Calculated properties

NiAl [P4/mmm] (in the TiAl lattice) was studied in PW91, where its total magnetic moment per atom equals 0.0 μB per atom.